DFT results

PET-OMat-S (machine-learned potential) run on AlCrTiC (space group P-3m1, trigonal) (remark: without LO-TO splitting) finished: highest zone-center phonon frequency = 681 cm⁻¹
PBEsol run on FeGe2 (space group P42/mnm) finished: volume = 16.2 Å³ per atom
PBEsol run on LaSiTe3 (space group P-31m) (remark: doubtful) finished: hole mass (harmonic mean over directions) = 0.846 m_e
GFN1-xTB (tight binding) run on Al3GaP3As (space group R3m, rhombohedral) finished: bulk modulus = 68 GPa
B3LYP+SOC run on C2H18CdN2O12S2 (space group P-1, triclinic), at 0.5 GPa finished: calculated band gap = 6.74 eV
PBEsol run on Hg2Mg2Sr (space group I4/mmm, tetragonal), +1.6% biaxial strain parallel to (100) (remark: doubtful: the k-mesh, or the interpolation on it, may be too coarse) finished: density of states within about 0.2 eV of the Fermi level = 0.552 states/eV per atom, energy relative to the unstrained cell = 0.964 meV/atom, mean in-plane stress, positive in tension = 0.148 GPa
r2SCAN+D3(BJ) run on SnHf2S2Se4 (space group P3m1, trigonal), at 1 GPa finished: mean electron effective mass = 0.45 electron masses
PBEsol run on AlInP2 (space group P-4m2, tetragonal) finished: calculated smallest direct gap = 1.656 eV [measured: Al0.5In0.5P (alloy, F-43m): smallest direct gap 2.61 eV (film, 6e+17 carriers per cm³, p-type cladding layer in laser structure, photoreflectance)]